## Zr3Pd2PtIn3 [P-62m, no. 189]
PBEsol results
incompressibility: 142 GPa